{"compound": "GaAlN₂", "space_group": "No. 156", "system": "neutral Ga-site vacancy (VGa), simulation box of 36 atoms", "method": "GGA-PBE", "net spin moment of the cell [μB]": 3, "largest spin moment on one atom [μB]": 0.457}
{"compound": "InGaAl₄N₆", "space_group": "No. 156", "system": "substitutional C impurity at the N site (CN) (site 4 of 6), on 1 of 18 sublattice sites", "method": "GGA-PBEsol", "remark": "doubtful", "net spin moment of the cell [μB]": 0.119, "largest spin moment on one atom [μB]": 0.032}
{"compound": "Sn2Se3S", "system": "Al substituting for Sn (next to 6 Se) in a sheet, 1 in 12", "method": "GGA-PBEsol", "remark": "doubtful", "net spin moment of the cell [μB]": 0.965}
{"compound": "InGaAl₂O₆", "space_group": "No. 146", "system": "substitutional Cd impurity at the In site (CdIn), on 1 of 4 sublattice sites", "method": "GGA-PBE", "net spin moment of the cell [μB]": 0.999, "largest spin moment on one atom [μB]": 0.096}
{"compound": "Ge₃Si₃N₈", "space_group": "No. 9", "system": "substitutional vanadium impurity at the Ge site (site 2 of 3), on 1 of 6 sublattice sites", "method": "LDA", "remark": "doubtful", "net spin moment of the cell [μB]": 1}
{"compound": "Rb₂PtCl₄", "space_group": "No. 123", "system": "substitutional Au impurity at the Pt site (AuPt), on 1 of 4 sublattice sites", "method": "r²SCAN", "net spin moment of the cell [μB]": 0.999, "largest spin moment on one atom [μB]": 0.432}
{"compound": "GeSiN₂O", "space_group": "No. 9", "system": "neutral native N interstitial (Nᵢ), simulation box of 30 atoms", "method": "LDA", "net spin moment of the cell [μB]": 1, "largest spin moment on one atom [μB]": 0.425}
{"compound": "Na₄SnO₃", "space_group": "No. 1", "system": "neutral Na-site vacancy (VNa) (site 4 of 4), simulation box of 32 atoms", "method": "LDA", "remark": "doubtful: the moment doesn't fit the electron count, so bands are partly filled on this k-mesh", "net spin moment of the cell [μB]": 0.586, "largest spin moment on one atom [μB]": 0.065}
{"compound": "InGa₂Al₂As₅", "space_group": "No. 8", "system": "neutral As-site vacancy (VAs) (next to 1 Ga and 3 In), simulation box of 30 atoms", "method": "LAK", "remark": "doubtful", "net spin moment of the cell [μB]": 0.111, "largest spin moment on one atom [μB]": 0.019}
{"compound": "beta-Li3PO4", "space_group": "Pmn21", "system": "Si substituting for P, 1 in 4", "method": "GGA-PBE", "net spin moment of the cell [μB]": 1, "largest spin moment on one atom [μB]": 0.186}
{"compound": "MgAgAs-type TiPtGe", "system": "substitutional In impurity at the Ge site (InGe), on 1 of 8 sublattice sites", "method": "LDA", "remark": "doubtful", "net spin moment of the cell [μB]": 0.001, "largest spin moment on one atom [μB]": 0.000}
{"compound": "GeSi₃O₈", "space_group": "No. 5", "system": "neutral Si-site vacancy (VSi) (site 2 of 2), simulation box of 24 atoms", "method": "PBE+D3", "net spin moment of the cell [μB]": 4, "largest spin moment on one atom [μB]": 0.976}
{"compound": "Zr₃Si₃N₈", "space_group": "No. 146", "system": "substitutional S impurity at the N site (SN) (next to 3 Zr), with 6.25% sulfur", "method": "GGA-PBEsol", "remark": "doubtful: the moment doesn't fit the electron count, so bands are partly filled on this k-mesh", "net spin moment of the cell [μB]": 0.509, "largest spin moment on one atom [μB]": 0.070}
{"compound": "CdZn₃SSe₃", "space_group": "No. 160", "system": "neutral Cd-site vacancy (VCd), simulation box of 32 atoms", "method": "PBE+D4", "remark": "doubtful: the moment doesn't fit the electron count, so bands are partly filled on this k-mesh", "net spin moment of the cell [μB]": 0.881, "largest spin moment on one atom [μB]": 0.090}
{"compound": "Cd₃SSe₂", "space_group": "No. 8", "system": "neutral Cd-site vacancy (VCd) (site 6 of 6), simulation box of 36 atoms", "method": "r2SCAN+D4", "remark": "doubtful: the moment doesn't fit the electron count, so bands are partly filled on this k-mesh", "net spin moment of the cell [μB]": 1.244, "largest spin moment on one atom [μB]": 0.264}
{"compound": "YOI", "system": "substitutional N impurity at the O site (NO) in a sheet, on 1 of 8 sublattice sites", "method": "GGA-PBE", "remark": "doubtful", "net spin moment of the cell [μB]": 0.232, "largest spin moment on one atom [μB]": 0.058}